DFT results

Task: estimate the DFT-r2SCAN result for MnNi9Ga2 (space group P4/mmm).
Answer: bulk modulus 195 GPa

Q: What does DFT-HSE06 give for Rb$_{2}$W$_{2}$O$_{7}$ (space group C2/c, no. 15)?
A: The theoretical energy band gap is 6.08 eV.

Q: What does r²SCAN+rVV10 give for PrK2CsSb2O6 (space group P-3m1) (remark: 4f moments left out)?
A: The total magnetic moment per atom is 0.00 μB per atom.

Q: What does DFT-r2SCAN give for Mg$_{4}$In$_{2}$Ga$_{5}$ (space group P2/m, no. 10)?
A: The cell volume per atom is 19.9 Å3/atom.

Q: What does DFT-r2SCAN give for Mg$_{2}$ZnN$_{2}$ (space group I4/mmm, no. 139)?
A: The total magnetic moment per atom is 0.00 μB per atom.

Task: estimate the DFT-PBEsol result for the (102) facet of Y$_{3}$ZnIn$_{2}$ (space group P4/mmm, no. 123).
Answer: surface energy σ 1.20 J m-2

Q: What does the RPA on the volume (on r²SCAN's orbitals) give for hexagonal V$_{2}$N?
A: The V$_{0}$ (RPA) is 10.55 Å3/atom.

Q: What does DFT-r2SCAN give for orthorhombic LiInS$_{2}$?
A: The E$_{form}$ is -1.14 eV/atom.

Q: What does DFT-r2SCAN give for Fe$_{8}$Ga (space group R-3, no. 148)?
A: The bulk modulus is 165 GPa.

Q: What does DFT-r2SCAN give for LaPd$_{2}$ZnAl (space group P4/nmm, no. 129)?
A: The total magnetic moment per atom is 0.00 μB per atom.

Q: What does DFT-r2SCAN give for Ba$_{2}$Ru$_{3}$O$_{10}$ (space group C2/m, no. 12)?
A: The density is 6.29 g/cm3, the energy relative to competing phases is 24 meV atom⁻¹, the cohesive energy per atom is 5.13 eV/atom and the N(E$_{F}$) is 0.27 per eV per atom.

Q: What does DFT-r2SCAN give for vacancy-ordered double perovskite Cs$_{2}$WCl$_{6}$ (space group Fm-3m, no. 225)?
A: The density is 3.93 g/cm3, the energy relative to competing phases is -53 meV atom⁻¹ and the cohesive energy per atom is 3.61 eV/atom.

Task: estimate the DFT-r2SCAN result for Be2GeSiP4 (space group I-4).
Answer: E$_{form}$ -0.40 eV/atom

Q: What does optB86b-vdW give for Bi$_{2}$Sn$_{3}$Se$_{6}$ (space group Cmcm, no. 63)?
A: The density is 6.65 g/cm3 and the energy relative to competing phases is 19 meV atom⁻¹.
Experimentally, Bi2Sn3Se6 (orthorhombic) has a density of 6.883 g/cm³ (calculated from X-ray cell).

Q: What does DFT-r2SCAN give for C15b CaMgNi$_{4}$?
A: The total magnetic moment per atom is 0.23 μB per atom.

Q: What does DFT-r2SCAN give for KAs (space group P2$_{1}$2$_{1}$2$_{1}$, no. 19)?
A: The reaction energy for release of solid As is 0.67 eV per As atom and the mass fraction released as As in the first step is 13.1 %.

Q: What does diffusion Monte Carlo on cohesion (with LDA's fixed nodes) give for BaZrTe3 (space group Pnma)?
A: The DMC cohesive energy is 4.569 eV/atom.

Q: What does r²SCAN+rVV10 give for Na3YBr6 (space group P21/c)?
A: The modulus of rigidity is 10 GPa and the E-modulus is 26 GPa.

Task: estimate the r²SCAN+rVV10 result for Nb2CuSi2 (space group P4/mbm).
Answer: E$_{form}$ -0.41 eV/atom

Task: estimate the DFT-HSE06 result for MgAl2O4 spinel (space group Fd-3m).
Answer: theoretical min. direct gap 7.24 eV

Task: estimate the diffusion Monte Carlo on cohesion (with LDA's fixed nodes) result for LiAsTeO$_{6}$ (space group P312, no. 149).
Answer: DMC cohesive energy 3.88 eV/atom

Task: estimate the HSE06+D3 result for chalcopyrite ZnSiAs2 (space group I-42d).
Answer: total magnetic moment per atom 0.00 μB per atom

Task: estimate the a learned potential, quasi-harmonic to first order, on a structure that the potential relaxed and DFT didn't result for TaWB$_{2}$ (space group Amm2, no. 38).
Answer: α$_{c}$ (300 K, MLIP) 4.8 ×10⁻⁶ K⁻¹

Q: What does r²SCAN+rVV10 give for Mg$_{3}$Al$_{2}$Se$_{6}$ (space group R3, no. 146)?
A: The cell volume per atom is 26.1 Å3/atom.